{"formula": "Zn4S2SeTe", "sg": "R3m", "xc": "MACE-MPA-0 (machine-learned potential)", "cell volume per atom [A^3/atom]": 19}
{"formula": "ZnMoTi2", "sg": "Fm-3m", "xc": "PBEsol", "DOS within ~0.2 eV of E_F [states/eV per atom]": 0.996, "Fermi velocity averaged over the Fermi surface [10⁵ m/s]": 3.015, "VRH shear modulus G [GPa]": 44.33, "Young's modulus (Voigt–Reuss–Hill average) [GPa]": 121.7, "orientationally averaged unscreened plasma frequency [eV]": 4.417, "ρ_0λ averaged over transport directions [10⁻¹⁶ Ω m²]": 8.047}
{"formula": "Cu3Au-type SnNi3", "xc": "HISS", "frequency of the lowest Γ-point optical mode (negative values denote imaginary frequencies) [1/cm]": 148.2}
{"formula": "CaCuAs", "sg": "P63/mmc", "xc": "r2SCAN", "cell volume per atom [A^3/atom]": 20}
{"formula": "Ta4SbAs7", "sg": "P1", "xc": "r2SCAN", "DOS within ~0.4 eV of E_F [states/eV per atom]": 0.110, "mixing enthalpy with respect to C2/m TaAs2 and C2/m TaSb2 [meV/atom]": 18.23}
{"formula": "Li2SiSe3", "sg": "Imm2", "xc": "PBEsol", "electron band mass [m₀]": 0.39}
{"formula": "Cd8PdNi3", "sg": "Pm-3m", "xc": "r2SCAN", "remark": "doubtful", "DOS within ~0.4 eV of E_F [states/eV per atom]": 0.428}
{"formula": "GaTa3", "sg": "Pm-3n", "xc": "SCAN", "E_form [eV per atom]": -0.1}
{"formula": "HgCdSSe", "sg": "Pmm2", "xc": "HSE06", "computed minimum direct band gap [eV]": 0.851}
{"formula": "MoNbZr2C3", "sg": "R3m", "xc": "LDA", "DOS within ~0.2 eV of E_F [states/eV per atom]": 0.500}
{"formula": "8H-SiC", "case": "ε_biax = -0.5% in the (0001) plane", "xc": "TASK", "computed minimum direct band gap [eV]": 3.641, "experiment": "unstrained SiC (3C, F-43m): smallest direct gap = 6.0 eV (298 K)"}
{"formula": "Sn2STeSe2", "sg": "Cm", "xc": "LDA", "remark": "doubtful", "m_h* (harmonic average over directions) [m₀]": 0.519}
{"formula": "Cd4Se3Te", "sg": "R3m", "xc": "HSE06", "computed minimum direct band gap [eV]": 0.901}
{"formula": "VGaLi2O4", "sg": "I-4", "xc": "PBEsol", "electron band mass [m₀]": 0.64}
{"formula": "ZnLa2Si", "sg": "Pmc2_1", "xc": "HSE06", "E_form [eV per atom]": -0.6}
{"formula": "AlMo2VC2", "sg": "P6_3/mmc", "xc": "LAK", "remark": "doubtful: it includes the strain energy of another functional's geometry", "E_form [eV per atom]": -0.3}
{"formula": "AgMgRbTe2", "sg": "I-4m2", "xc": "r2SCAN", "E_form [eV per atom]": -0.9}
{"formula": "ZnCu2SiS4", "sg": "Pmn2_1", "case": "+1.5% (001) biaxial strain, out-of-plane dimension fixed", "xc": "PBEsol", "frequency of the lowest Γ-point optical mode (negative values denote imaginary frequencies) [1/cm]": 64.62}
{"formula": "Mg3BN3", "sg": "P4/mmm", "xc": "LDA", "transverse sound velocity v_t of the polycrystalline aggregate [km s⁻¹]": 4.285, "Debye temperature Θ_D from the average sound velocity [K]": 656.3}
{"formula": "HfCdCu2Se2Te2", "sg": "Fmm2", "case": "ε_biax = -0.5% in the (001) plane", "xc": "r2SCAN", "remark": "doubtful", "average high-frequency dielectric constant": 9.066, "n_∞ (orientational average)": 3.011}
{"formula": "PbCl2F", "sg": "I4/mmm", "xc": "PBEsol", "remark": "doubtful: the cell and its end members may not have kept one structure", "mixing enthalpy with respect to Fm-3m PbF3 and Fm-3m PbCl3 [meV/atom]": -6.041}
{"formula": "SnIn5Sb3Te", "sg": "P1", "case": "ε_[010] = -1.2%, uniaxial", "xc": "r2SCAN", "cell volume per atom [A^3/atom]": 36}
{"formula": "MgGeO2", "sg": "P63mc", "xc": "rVV10", "computed minimum direct band gap [eV]": 1.695}
{"formula": "AuBiS2", "sg": "R-3m", "case": "-0.75% biaxial strain in the (0001) plane", "xc": "r2SCAN", "perpendicular strain ε_⊥ along the (0001) normal [%]": 0.521}